Simulation summary

SrPb<sub>2</sub>O<sub>2</sub>I<sub>2</sub> [C2/m] (+3% biaxial strain in the (001) plane) was studied in HSE, where its calculated smallest valence-to-conduction band gap at the same k-point equals 3.415 eV.

Within r²SCAN, ε-W<sub>2</sub>C is found to have an atomic volume of 12.5 Å^3/atom.

Within WC, NaLaAuAs [F-43m] is found to have an atomic volume of 23.3 Å^3/atom.

Within r²SCAN, InAl2P3 [I-4m2] (remark: without LO-TO splitting) is found to have a highest optical phonon frequency at Γ of 439 cm^-1.

ordered ZrS<sub>1.5</sub>Se<sub>0.5</sub> [P-3m1] was studied in rVV10, where its C<sub>13</sub> equals 10.98 GPa, its C<sub>33</sub> equals 42.41 GPa, its C<sub>44</sub> equals 9.89 GPa and its Hill-averaged Poisson ratio equals 0.240.

Within HSE, Cu2NiCo [P4/mmm] is found to have a magnetization M of 0.83 μ_B/atom.

InTaF<sub>6</sub> [Fm-3m] was studied in DFT-LDA, where its enthalpy of formation equals -3.02 eV/atom.

W<sub>2</sub>Cu<sub>3</sub>Zn [P4/mmm] (on the lattice of W2Ir3Zn) was studied in r²SCAN, where its average nearest-neighbor distance equals 2.693 angstrom and its average of the 12 shortest interatomic distances from the Cu site equals 2.739 angstrom.

Within r²SCAN, GaAl2As3 [Imm2] (at 4 GPa) (remark: without LO-TO splitting) is found to have a highest optical phonon frequency at Γ of 385 cm^-1.

Cd2Mg3S2Te3 [R3m] (+2% biaxial strain in the (0001) plane) was studied in HSE, where its calculated smallest valence-to-conduction band gap at the same k-point equals 1.563 eV, its E<sub>strained</sub> − E<sub>unstrained</sub> equals 5.638 meV per atom and its mean in-plane stress σ<sub>∥</sub> (positive = tensile) equals 1.475 GPa.

Within AM05, KGaTe<sub>2</sub> [I-42d] is found to have a softest optical mode frequency at q = 0 (negative if unstable) of 32.57 cm^-1.

Within r²SCAN, ScTaO<sub>2</sub> [R3m] is found to have an atomic volume of 11.4 Å^3/atom.